| compound | space group | method | result |
|---|---|---|---|
| NaVCl3 (sodium vanadium chloride) | P312 | r2SCAN+U | computed lowest direct bandgap 3.40 eV |
| silicon | P6_222 | DFT-r2SCAN | net magnetic moment μ 0.00 μB per atom |
| ZrTiCr2Ge2 (zirconium titanium chromium germanide) | P-62m | DFT-r2SCAN | net magnetic moment μ 0.63 μB per atom |
| Ba2NiMn2O5 (barium nickel manganese oxide) | I-4m2 | DFT-r2SCAN | maximum local magnetic moment 3.63 μB; magnetization 0.00 T; abs(P(E_F)) 0.0 %; min(E_non-FM) − E_FM -30 meV per magnetic atom |